Simulation summary

Task: estimate the r²SCAN on HSE06 geometries result for P on Si's site next to Sn on Si's site in α-quartz SiO2 [P3221] (charge 0, spin 1/2, about C1 symmetry, nucleus: Sn with 4 O at 1.96 to 2.17 Å, part of the defect and with the most spin) (remark: the isotropic part lacks core polarization).
Answer: isotropic ¹¹⁹Sn hyperfine coupling constant A_iso -17019 MHz and ¹¹⁹Sn dipolar hyperfine coupling T (A∥ = a_iso + 2T) -205 MHz

Q: What does PBEsol ΔSCF on r²SCAN geometries give for a complex of a substitutional S impurity at the C site and a substitutional S impurity at the C site (S_C–S_C) in 4H-SiC (4H polytype, charge 0, on the C site with 4 Si at 1.89 Å and the C site with 4 Si at 1.88 to 1.90 Å, atom: S with 4 Si at 2.12 to 2.43 Å, part of the defect) (remark: such values missed their lab check, which had only other elements)?
A: The ΔEB(S 2p) relative to S_C (q = +2) is -1.40 eV.